Calculated properties

Within PBEsol+DMFT, a neutral missing rhodium atom (v(Rh)) (site 2 of 3) in MnRh5 (space group P4/mmm, no. 123) (cell size N_atoms = 48) is found to have a largest lasting moment of a d shell in the paramagnet of 3.467 μB and a largest instantaneous moment of a d shell of 3.669 μB.

The (100) facet of YCuAs2 (space group I4/mmm, no. 139) (9.6 Å thick layer) was studied in r2SCAN, where its density of states within about 0.2 eV of the Fermi level equals 0.284 states/eV per atom.

A neutral missing gold atom (v(Au)) in CsAuCdSe2 (space group C2/m, no. 12) (cell size N_atoms = 30) was studied in r2SCAN, where its calculated widest gap near the Fermi level equals 2.263 eV and its calculated gap between filled and empty levels equals 0.000 eV.

The (100) facet of β-bismuth iron oxide (space group Pnma, no. 62) (8.3 Å thick layer) was studied in r2SCAN (remark: not the ground state; doubtful: the result may have an error that comes from the set-up or the analysis), where its largest spin moment on one atom equals 4.047 μB.